GeSi₃ in R3m, ε_biax = -2.4% in the (0001) plane / PBE0 / calculated minimum direct band gap 2.812 eV
BaSrHf₂O₆ in Pmm2, ε_biax = +1% in the (100) plane / r2SCAN (remark: doubtful) / calculated minimum direct band gap 4.369 eV
alpha-quartz germanium(IV) oxide in P3₁21, uniaxial strain ∥ [112̄0]: +0.75% / HSE06 / calculated minimum direct band gap 5.144 eV [expt.: unstrained GeO2 (hexagonal, quartz type, P3121): band gap 6.6 eV]
Sn₂SeS in Pmc2₁ / PBEsol (remark: doubtful: the gap is so narrow that the bands may be crossed or inverted) / calculated minimum direct band gap 0.123 eV